Calculated properties

We ran PBEsol on NaBiSSe in I41md (-1.5% biaxial strain in the (110) plane, other dimensions held) (remark: doubtful: the k-points may have missed a band edge, or a crossing of bands) and found that its average electron effective mass is 0.12 m0.